First-principles data

- ordered Sc₀.₅In₀.₂₅Ga₀.₂₅N (No. 99): DFT (r2SCAN) computed direct band gap 0.938 eV
- Hg₂Mg₄SeTe₅ (No. 156), uniaxially strained by +1.6% along [112̄0]: hybrid DFT (HSE06) computed direct band gap 0.663 eV